HISS predicts that missing O atom near the interface of amorphous La2O3 with amorphous SiO2 (0.5 Å into the a-La2O3 from interface 1) (remark: one site in one model; a metastable level in HSE06; a nearby site is lower; a lower state of another sort isn't counted; includes a wider rearrangement of the stack; a lower structure may be missing; the same calculation in HSE06 missed its lab check) has a (+2/+1) charge transition level above the VBM of amorphous La2O3 of 3.95 eV.